{"formula": "Pd₂Si₂Zr", "sg": "I4/mmm, No. 139", "case": "As atom occupying a Si lattice site (As_Si), 1 in 10", "xc": "LDA", "remark": "doubtful: it includes the strain energy of another functional's geometry", "substitution energy [eV]": 0.79}
{"formula": "ScPt4Al3", "sg": "R-3m", "case": "(11-20) surface, 4.3 Å film", "xc": "HSE12s", "calculated electronic band gap [eV]": 0.00}
{"formula": "(110) AsNaSr surface", "sg": "F4̄3m, No. 216", "case": "15.1 Å film", "xc": "r2SCAN", "electron affinity χ [eV]": 2.41}
{"formula": "(110) AgSeY₂ surface", "sg": "Cmcm, No. 63", "case": "3.9 Å film", "xc": "optPBE-vdW", "average DOS within approximately ±0.2 eV of the Fermi level [states/eV per atom]": 1.202}
{"formula": "KRuTeO6", "sg": "P312", "case": "(11-20) surface, 10.4 Å film", "xc": "PBEsol", "remark": "not the ground state", "maximum spin magnetic moment on a single atom [μ_B]": 1.341}
{"formula": "(0001) AgCl₃Sn surface", "sg": "R3̄, No. 148", "case": "12.0 Å film", "xc": "LDA", "calculated electronic band gap [eV]": 2.71}
{"formula": "Ni₄Pt₈Ta₃V", "sg": "I222, No. 23", "xc": "HSE06", "net spin moment [μB per atom]": 0.23}
{"formula": "C₂NH₈Br", "sg": "P2₁/m, No. 11", "xc": "DD-RSH-CAM", "calculated widest gap in the density of states around EF [eV]": 8.264, "calculated energy gap between occupied and unoccupied states [eV]": 8.264}
{"formula": "(010) Cd₃STe₂ surface", "sg": "Imm2, No. 44", "case": "13.3 Å film", "xc": "Stillinger-Weber (force field)", "surface energy γ [J/m2]": 0.62}
{"formula": "(001) BiZr₈ surface", "sg": "I4/mmm, No. 139", "case": "4.2 Å film", "xc": "r2SCAN", "calculated electronic band gap [eV]": 0.00}
{"formula": "C₃N₄Zr₈", "sg": "C2/m, No. 12", "case": "neutral Zr monovacancy (V_Zr) (next to 3 C and 3 N), 30-atom cell", "xc": "r2SCAN+SOC", "average DOS within approximately ±0.4 eV of the Fermi level [states/eV per atom]": 0.283}
{"formula": "MoPdSe₆Zr", "sg": "Cm, No. 8", "xc": "r2SCAN+D3(BJ)", "average spacing between neighboring layers [Å]": 6.057}
{"formula": "(100) zircon-type holmium orthovanadate surface", "case": "7.1 Å film", "xc": "PBEsol", "⟨dNN⟩ [Å]": 1.789, "slab thickness between the outermost nuclei [Å]": 6.064, "shortest nearest-neighbor distance [Å]": 1.658}
{"formula": "Co₂NiW", "case": "film with its surfaces parallel to the (100) planes, about 9 Å thick ({110} on the underlying tetragonal axes)", "xc": "LDA", "average DOS within approximately ±0.2 eV of the Fermi level [states/eV per atom]": 1.417}
{"formula": "HfSr₂Te₄", "sg": "Pbam, No. 55", "xc": "PBEsol", "remark": "doubtful: the gap is so narrow that the bands may be inverted", "direction-averaged hole mass mh (harmonic mean) [m_0]": 0.310}
{"formula": "CoHfMnNb", "sg": "F4̄3m, No. 216", "xc": "SevenNet-0 (machine-learned potential)", "polycrystalline longitudinal sound velocity [km s⁻¹]": 4.519, "vt (polycrystal) [km s⁻¹]": 1.402, "θD from elastic constants [K]": 193.2}
{"formula": "AuNi₅Se₈", "sg": "I4̄m2, No. 119", "case": "Te atom occupying a Se lattice site (Te_Se) (next to 1 Au and 3 Ni), 1 in 16", "xc": "rev-vdW-DF2", "average DOS within approximately ±0.4 eV of the Fermi level [states/eV per atom]": 0.634}
{"formula": "Co₂Hf₃Zn₃", "sg": "P6̄2m, No. 189", "xc": "MACE-MPA-0 (machine-learned potential)", "Hill shear modulus [GPa]": 52.68, "Hill-averaged Young's modulus [GPa]": 138.2, "C11 [GPa]": 182.8, "C12 [GPa]": 88.05, "C13 [GPa]": 96.34, "C33 [GPa]": 172.6}
{"formula": "Sc3Ru2Pt", "sg": "P4/mmm", "xc": "r2SCAN", "unit cell dimension a [Å]": 3.232, "c-axis length [Å]": 9.579, "D_calc [g/cm^3]": 8.832, "⟨dNN⟩ [Å]": 2.761, "shortest nearest-neighbor distance [Å]": 2.733}
{"formula": "LaMnNP", "sg": "P4/nmm, No. 129", "case": "neutral La monovacancy (V_La), 32-atom cell", "xc": "PBEsol+DMFT", "largest long-lived d-shell local moment in the paramagnetic state [μ_B]": 1.098, "largest equal-time local magnetic moment of any d shell [μ_B]": 2.151}
{"formula": "4H-silver", "xc": "rVV10", "average DOS within approximately ±0.2 eV of the Fermi level [states/eV per atom]": 0.278, "average Fermi velocity [10⁵ m/s]": 13.57}
{"formula": "NiAs-type aluminum phosphide", "case": "Pt atom occupying an Al lattice site (Pt_Al), 1 in 18", "xc": "mBEEF", "average DOS within approximately ±0.4 eV of the Fermi level [states/eV per atom]": 0.103}
{"formula": "LaN2", "sg": "C2/c", "case": "(010) surface, 6.1 Å film", "xc": "HSE06", "remark": "doubtful: it includes the strain energy of another functional's geometry", "surface energy γ [J/m2]": 0.81}
{"formula": "Hf₂NbSb", "sg": "P4/mmm, No. 123", "case": "Ta atom occupying a Nb lattice site (Ta_Nb), 25% Ta", "xc": "r2SCAN-L", "average DOS within approximately ±0.4 eV of the Fermi level [states/eV per atom]": 0.664}
{"formula": "Fe₃Ni₂Pt₄", "sg": "C2/m, No. 12", "xc": "PBEsol", "calculated electronic band gap [eV]": 0.00}
{"formula": "Mo₃Ni₄V₈W", "sg": "I4/mmm, No. 139", "xc": "r2SCAN+rVV10", "average DOS within approximately ±0.4 eV of the Fermi level [states/eV per atom]": 1.153}
{"formula": "ErRu₂Si₂", "sg": "I4/mmm, No. 139", "xc": "r2SCAN+SOC", "net spin moment [μB per atom]": 0.58}
{"formula": "Hf3Au5", "sg": "P4/mmm", "xc": "r2SCAN-L", "average DOS within approximately ±0.2 eV of the Fermi level [states/eV per atom]": 0.545}
{"formula": "Co₅RhSc₄Sn₄", "sg": "Pm, No. 6", "xc": "HSE06", "average DOS within approximately ±0.4 eV of the Fermi level [states/eV per atom]": 0.401, "mixing energy relative to Sc₂Rh₃Sn₂ and Sc₂Co₃Sn₂ in the R3m structure [meV/atom]": 10.56}
{"formula": "(010) IrNi₅ surface", "sg": "Amm2, No. 38", "case": "5.1 Å film", "xc": "HSE06", "net spin moment [μB per atom]": 1.00}
{"formula": "AgK₂Rb₃Sb₂", "sg": "R3̄m, No. 166", "case": "neutral Rb monovacancy (V_Rb) (next to 6 K, 2 Rb and 6 Sb), 32-atom cell, from the pure elements", "xc": "MACE-MPA-0 (machine-learned potential)", "E_form [eV]": 0.34}
{"formula": "Ag₃Au₅Ti₆", "sg": "Amm2, No. 38", "xc": "PBEsol", "average DOS within approximately ±0.4 eV of the Fermi level [states/eV per atom]": 0.651, "spin polarization near the Fermi level [%]": 7.72, "maximum spin magnetic moment on a single atom [μ_B]": 0.270, "mixing energy relative to Ti₃Au₄ and Ti₃Ag₄ in the I4/mmm structure [meV/atom]": -8.453}